Pb4TeSe3 (space group #221) was studied in LDA (remark: doubtful: it includes the strain energy of another functional's geometry), where its energy of mixing from PbTe and PbSe in the Fm-3m structure equals 27.64 meV/atom.
Pb2TeSe (space group #123) was studied in PBEsol, where its energy of mixing from PbTe and PbSe in the Fm-3m structure equals 34.14 meV/atom.
Pb4Te3Se (space group #221) was studied in LDA (remark: doubtful: the cell and its end members may not have kept one structure), where its energy of mixing from PbTe and PbSe in the Fm-3m structure equals 24.84 meV/atom.